DFT results

Within r2SCAN+D3(BJ), a 2D slab of hexagonal BiTeCl (P63mc, no. 186) (2-layer) (remark: doubtful) is found to have an EA of 4.0 eV.
A sheet of 12H-CdI2 (P-3m1) (1 layer) was studied in r2SCAN+D3(BJ), where its EA equals 3.7 eV.
the monoclinic Ag2HgSiS3Te(010) surface (Cm, no. 8) (4.0 Å slab) was studied in DFT (PBEsol), where its EA equals 4.1 eV.
Within DFT (r2SCAN), the hexagonal SrCuAs(11-20) surface (P63/mmc, no. 194) (8.4 Å slab) is found to have an EA of 2.7 eV.